Simulation summary

With DFT-r2SCAN, we obtain for NaPd3H2 (Cmmm) a Pd 4d PDOS per atom integrated over occupied states of 9.5, a mean energy of the filled palladium 4d states measured from the Fermi level of -2.52 eV, a H 1s PDOS per atom integrated over occupied states of 1.1 and a mean energy of the filled hydrogen 1s states measured from the Fermi level of -6.96 eV.